DFT results

## cubic iridium (Fm-3m, no. 225), complex of substitutional Cu_Ir with off-centre O_Ir, 108-site supercell, pair separation 1.92 Å, lattice-site separation 2.72 Å, 2 common host neighbors, O coordinated by 2 Ir
r2SCAN results
remark: this method missed its lab check on indium's pairs in Cu and Ag; may include binding to the vacancy beside O
E_bind (> 0 attractive, < 0 repulsive): 0.229 eV

## Ru (P63/mmc), Al-Cl pair (Al on Ru's site and Cl off-centre on a vacant Ru site), 96-site supercell
RPBE on rescaled r2SCAN geometries results
remark: the same calculation in r2SCAN missed its lab check on indium's pairs in Cu and Ag; may include binding to the vacancy beside Cl; the interaction reaches far, so further shells and periodic images may matter
binding energy (most stable structure identified, positive for attraction and negative for repulsion): 0.226 eV

## NiSi (Pnma), C-O pair (C off-centre on a vacant Ni site and O off-centre on a vacant Ni site), MnP type structure, 96-site supercell, 2.78 Å apart, on lattice sites 2.65 Å apart, sharing no host neighbours, C beside 4 Si and 1 Ni, O beside 3 Si
r2SCAN results
remark: not checked against measurements; may include binding to the vacancies beside the guests; the interaction reaches far, so further shells and periodic images may matter
E_bind (> 0 attractive, < 0 repulsive): 0.728 eV

## cubic niobium (Im-3m, no. 229), H-O interstitial pair, supercell of 108 sites, pair distance 3.27 Å, 1 shared host neighbour, H with 4 and O with 6 neighbouring Nb
PBEsol on rescaled r2SCAN geometries results
remark: not checked against measurements
E_bind (> 0 attractive, < 0 repulsive): -0.148 eV

## one Sn adatom on free-standing 1L 1H-MoS2 with one substitutional Re (Re_Mo)
rev-vdW-DF2 on r2SCAN+rVV10 geometries results
remark: the same calculation in r2SCAN+rVV10 missed its lab check; a lower state that displaces an atom of the sheet isn't counted
E_sheet + E_free atom − E_sheet+atom at the most stable site: 1.30 eV
ΔE at the most stable site, relative to an adatom on the defect-free sheet: -0.09 eV

## cubic molybdenum (Im-3m, no. 229), interstitial N paired with Ru substituting for Mo, cell with 108 lattice sites, defect–defect distance 4.84 Å, 1 bridging host atom, N 6-fold coordinated to Mo
PBEsol on rescaled r2SCAN geometries results
remark: not checked against measurements; the interaction reaches far, so further shells and periodic images may matter
E_bind (> 0 attractive, < 0 repulsive): 0.198 eV

## Zn adatom on free-standing 1L 1H-WSe2 with a V_W + 3V_Se defect complex of adjacent sites, cut from the upper face
RPBE on r2SCAN+rVV10 geometries results
remark: the same calculation in r2SCAN+rVV10 missed its lab check
E_sheet + E_free atom − E_sheet+atom at the most stable site: 0.87 eV
ETS − E_free atom for penetration through the sheet: -0.55 eV
ΔE at the most stable site, relative to an adatom on the defect-free sheet: -0.99 eV
energy of the penetration transition state referenced to the adatom on the pristine sheet: -0.67 eV

## Cu (Fm-3m), Al-Co pair (Al on Cu's site and Co on Cu's site), 108-site supercell
r2SCAN results
remark: this method missed its lab check on indium's pairs in Cu and Ag; a lower filling of the d orbitals may be missing
binding energy (most stable structure identified, positive for attraction and negative for repulsion): 0.036 eV

## isolated Pb atom on a suspended pristine 1T-PtS2 monolayer
RPBE on r2SCAN+rVV10 geometries results
remark: the same calculation in r2SCAN+rVV10 missed its lab check; may not be converged
E_sheet + E_free atom − E_sheet+atom at the most stable site: 1.05 eV
ETS − E_free atom for penetration through the sheet: 2.48 eV

## one Ga atom on suspended single-layer 1H-WSe2 with one O substituting for Se on the upper side
RPBE on r2SCAN+rVV10 geometries results
remark: the same calculation in r2SCAN+rVV10 missed its lab check
E_sheet + E_free atom − E_sheet+atom at the most stable site: 0.48 eV
ETS − E_free atom for penetration through the sheet: 3.46 eV
ΔE at the most stable site, relative to an adatom on the defect-free sheet: -0.01 eV
energy of the penetration transition state referenced to the adatom on the pristine sheet: 3.93 eV

## In adatom on freestanding perfect graphene, biaxially stretched by 4%
HSE06+rVV10 on r2SCAN+rVV10 geometries results
remark: the same calculation in r2SCAN+rVV10 missed its lab check
E_sheet + E_free atom − E_sheet+atom at the most stable site: 1.30 eV
ETS − E_free atom for penetration through the sheet: 9.34 eV

## one Cd atom on a free-standing trigonal-prismatic (1H) MoSe2 monolayer lacking one Se atom in the upper face and the Se atom directly beneath it
RPBE on r2SCAN+rVV10 geometries results
remark: the same calculation in r2SCAN+rVV10 missed its lab check
E_sheet + E_free atom − E_sheet+atom at the most stable site: -0.58 eV
ETS − E_free atom for penetration through the sheet: 3.09 eV
ΔE at the most stable site, relative to an adatom on the defect-free sheet: 0.43 eV
energy of the penetration transition state referenced to the adatom on the pristine sheet: 2.93 eV

## one Al atom on free-standing monolayer 1H-MoS2 with two neighbouring empty S columns
RPBE on r2SCAN+rVV10 geometries results
remark: the same calculation in r2SCAN+rVV10 missed its lab check; at its deepest site the atom has taken the place of one Mo, which it pushed off
E_sheet + E_free atom − E_sheet+atom at the most stable site: 2.42 eV
ΔE at the most stable site, relative to an adatom on the defect-free sheet: -1.43 eV

## CuAl2 (I4/mcm), Mn-N pair (Mn on Cu's site and interstitial N), θ phase structure, 96-site supercell, 2.98 Å apart, sharing 2 host neighbours, N beside 4 Al
RPBE on rescaled r2SCAN geometries results
remark: not checked against measurements; the functionals find different magnetic states; may not be converged with the k-mesh
E_bind (> 0 attractive, < 0 repulsive): -0.090 eV

## single Cd atom on freestanding 1T-PtSe2 monolayer with two Se vacancies at nearest sites on opposite faces
RPBE on r2SCAN+rVV10 geometries results
remark: the same calculation in r2SCAN+rVV10 missed its lab check
E_sheet + E_free atom − E_sheet+atom at the most stable site: 0.41 eV
ETS − E_free atom for penetration through the sheet: 0.63 eV
ΔE at the most stable site, relative to an adatom on the defect-free sheet: -0.81 eV
energy of the penetration transition state referenced to the adatom on the pristine sheet: 0.23 eV

## one V atom on free-standing monolayer 1H-MoS2 with Re in place of one Mo
r2SCAN+rVV10 results
remark: this method missed its lab check; a lower state that displaces an atom of the sheet isn't counted
E_sheet + E_free atom − E_sheet+atom at the most stable site: 3.31 eV
formation energy at the most stable site, referenced to bulk V: 1.60 eV
ΔE at the most stable site, relative to an adatom on the defect-free sheet: -0.87 eV

## one Ga atom on free-standing graphene with a six-atom hole (one ring) whose 6 rim atoms each carry one F
rev-vdW-DF2 on r2SCAN+rVV10 geometries results
remark: the same calculation in r2SCAN+rVV10 missed its lab check; a lower state that displaces an atom of the sheet isn't counted
E_sheet + E_free atom − E_sheet+atom at the most stable site: 0.90 eV
ΔE at the most stable site, relative to an adatom on the defect-free sheet: 0.12 eV

## one tungsten atom on an unsupported 1H-MoS2 monolayer with two neighbouring columns of sulfur removed
RPBE on r2SCAN+rVV10 geometries results
remark: the same calculation in r2SCAN+rVV10 missed its lab check; at its deepest site the atom has taken the place of one Mo, which it pushed off
E_sheet + E_free atom − E_sheet+atom at the most stable site: 5.79 eV
ΔE at the most stable site, relative to an adatom on the defect-free sheet: -4.49 eV

## one Pt atom on free-standing monolayer 1H-MoS2 with one S vacancy in the top face, under 4% biaxial tensile strain
HSE06+rVV10 on r2SCAN+rVV10 geometries results
remark: the same calculation in r2SCAN+rVV10 missed its lab check
E_sheet + E_free atom − E_sheet+atom at the most stable site: 6.09 eV
ETS − E_free atom for penetration through the sheet: -2.49 eV
ΔE at the most stable site, relative to an adatom on the defect-free sheet: -2.93 eV
energy of the penetration transition state referenced to the adatom on the pristine sheet: 0.66 eV